According to r2SCAN+rVV10, Ba₂BeAlO₃N (space group C2/m, no. 12) has a calculated VBM–CBM gap of 2.72 eV. At the r2SCANh level, RaCd₂₆S₂₇ (space group Fm3̄m, no. 225) shows a calculated VBM–CBM gap of 1.60 eV. At the DFT-HSE06 level, Cs₆TaO₄ (space group C222₁, no. 20) shows a calculated VBM–CBM gap of 0.00 eV. At the DFT-HSE06 level, PbSbF7 (space group P21) shows a calculated VBM–CBM gap of 5.85 eV. According to r2SCAN+rVV10, BaLaPd₂ (space group Pmmn, no. 59) has a calculated VBM–CBM gap of 0.00 eV. At the DFT-r2SCAN level, Ba₆NiBi₂ (space group Amm2, no. 38) shows a calculated VBM–CBM gap of 0.00 eV. According to HSEsol, Ba₇Bi₈GeCl₄₀ (space group P2, no. 3) has a calculated VBM–CBM gap of 3.10 eV. According to DFT-HSE06, Ga₂Al₅IrO₁₂ (space group P1̄, no. 2) has a calculated VBM–CBM gap of 3.49 eV. At the r2SCAN+rVV10 level, Bi₂HgO₄ (space group C2/m, no. 12) shows a calculated VBM–CBM gap of 1.91 eV. According to r2SCANh, La₂IrTa₃O₁₂ (space group P3̄1m, no. 162) has a calculated VBM–CBM gap of 3.49 eV. According to DFT-HSE06, RbBS₂ (space group R3̄c, no. 167) has a calculated VBM–CBM gap of 3.86 eV. According to DFT-r2SCAN, Ba₉Pd₆O₂ (space group R3̄, no. 148) has a calculated VBM–CBM gap of 0.00 eV. At the DFT-r2SCAN level, BaOs₄Al₄ (space group P4/nmm, no. 129) shows a calculated VBM–CBM gap of 0.00 eV. According to r2SCAN+rVV10, InIr₃Te₂S₃ (space group P2₁2₁2₁, no. 19) has a calculated VBM–CBM gap of 0.13 eV. At the DD-r2SCANH level, orthorhombic neodymium cobaltite (remark: 4f levels left out) shows a calculated VBM–CBM gap of 2.35 eV. At the DFT-r2SCAN level, SrBe₃O₄ (space group P6₃22, no. 182) shows a calculated VBM–CBM gap of 4.74 eV. At the DFT-HSE06 level, Ba2ScS3 (space group C2/m) shows a calculated VBM–CBM gap of 0.00 eV. According to DFT-r2SCAN, Ti₈Co₁₇Al₇ (space group Fm3̄m, no. 225) has a calculated VBM–CBM gap of 0.00 eV. According to DFT-HSE06, InAl(BO₃)₂ (space group R3̄, no. 148) has a calculated VBM–CBM gap of 6.04 eV. According to G0W0 with spin-orbit coupling, ZnInGaSnN₄ (space group I4̄, no. 82) has a calculated VBM–CBM gap of 1.29 eV. According to DFT-r2SCAN, TiRh₃Al₂ (space group C2/m, no. 12) has a calculated VBM–CBM gap of 0.00 eV. At the DFT-HSE06 level, Zn₅SCl₄ (space group I4₁/a, no. 88) shows a calculated VBM–CBM gap of 3.10 eV. According to PBE0, Ba₂₃Sr₆CuO₃₀ (space group P1, no. 1) has a calculated VBM–CBM gap of 3.31 eV. At the r2SCAN+rVV10 level, Sc₅SnB₈Sb (space group P3m1, no. 156) shows a calculated VBM–CBM gap of 0.00 eV.